Simulation summary

rhombohedral Al2LaO6Y [R32]; WC; electron effective mass m*: 1.23 m₀
NbP [I41md], Si substituting for P, 1 in 18; GGA-PBEsol; a: 3.327 Å; lattice parameter c: 11.29 Å; avg. dopant–NN distance (6 neighbors): 2.560 Å; per-atom volume change ΔV/V0: 0.334 %
monoclinic Cl4CuFe [C2/m]; rev-vdW-DF2; D(E) averaged from about 0.2 eV below to about 0.2 eV above EF: 0.608 states/eV per atom; spin polarization P close to the Fermi level: -94.60 %; largest atomic spin magnetic moment: 3.663 Bohr magnetons
hexagonal CGeSi2 [P63mc], neutral Si-site vacancy (V_Si) (3-fold site), 32-site supercell, all Δμ = 0 relative to the elemental phases; GGA-PBE (remark: doubtful: it includes the strain energy of another functional's geometry); ΔEf: -1.02 eV
HgNa2O2, (110)-oriented slab, roughly 7 Å in thickness, outermost Hg sites occupied by Cu; PBE+U; largest atomic spin magnetic moment: 0.444 Bohr magnetons
monoclinic NbO5Ta [P21/m]; GGA-PBE; calculated bandgap energy: 2.28 eV
rhombohedral GaInPSb [R3m]; PBE+D3(BJ); D(E) averaged from about 0.2 eV below to about 0.2 eV above EF: 0.137 states/eV per atom
monoclinic Ga4SSe2Te [P2/m]; PBE+D3(BJ); hole eff. mass (directional harmonic avg.): 0.227 m₀
Hf [Fm-3m], neutral H interstitial, 27-atom cell; GGA-PBEsol; D(E) averaged from about 0.4 eV below to about 0.4 eV above EF: 1.354 states/eV per atom
InAlNSb [R3m], neutral N vacancy, 28-atom cell, from the pure elements; MACE-MPA-0 (machine-learned potential); ΔEf: 0.79 eV
monoclinic arsenic(III) selenide [C2/m], 2D form, number of layers: 4; PET-OMAD-S+D3(BJ) (machine-learned potential); energy of cleavage: 0.85 J/m2
delta-TiH2 [Fm-3m], (111) surface, 7.7 Å film; GGA-PBE; work function φ: 4.15 eV